At the r2SCAN meta-GGA level, InAlBAs3 (space group P3m1) (P3m1 configuration, 50% heteroatomic pairs) shows a heat of formation of -0.13 eV/atom.

At the optPBE-vdW level, Cr2TaNbC4 (space group Imma) (Imma configuration, 62% heteroatomic pairs) (remark: not the ground state; doubtful: it includes the strain energy of another functional's geometry) shows a heat of formation of -0.23 eV/atom.

At the r²SCAN+rVV10 level, Nb2WReS8 (space group Amm2) shows a heat of formation of -1.07 eV/atom.

At the r2SCAN meta-GGA level, HfAuGa (space group P-62m) shows a heat of formation of -0.46 eV/atom.

At the GAM level, In2ZnSiO4 (space group C2/m) shows a heat of formation of -1.27 eV/atom.

According to N12, SrLaO4 (space group C2/m) (C2/m configuration, 54% heteroatomic pairs) (remark: doubtful: it includes the strain energy of another functional's geometry) has a heat of formation of -2.29 eV/atom.

At the SevenNet-l3i5 (machine-learned potential) level, Cs3NaO8 (space group C2/m) shows a heat of formation of -0.83 eV/atom.

At the PBEsol+D3(BJ) level, CdZnSeTe (space group R3m) shows a heat of formation of -0.35 eV/atom.

According to mBEEF, Hf4MgGaN2 (space group P-6m2) has a heat of formation of -1.05 eV/atom.

At the DFT (PBEsol) level, RuFeP2 (space group P21/m) shows a heat of formation of -0.69 eV/atom.

According to SevenNet-0 (machine-learned potential), AsTaO4 (space group P-4m2) has a heat of formation of -1.82 eV/atom.

At the PET-OMat-S (machine-learned potential) level, MnFe5Tl4 (space group P4/mmm) (remark: doubtful: it relaxed to a cell whose proportions differ from the given one's by over 8%) shows a heat of formation of 0.58 eV/atom.

According to SevenNet-0 (machine-learned potential), V2MoSi (space group Ama2) has a heat of formation of -0.49 eV/atom.

At the rVV10 level, C20H28O4 (space group P-1) (remark: doubtful: the cell isn't fully relaxed) shows a heat of formation of -0.21 eV/atom.

At the r2SCAN meta-GGA level, Co3Cu2AgIn2 (space group R3m) shows a heat of formation of 0.24 eV/atom.

According to r2SCAN meta-GGA, Zr6WPd (space group I4/mmm) has a heat of formation of -0.09 eV/atom.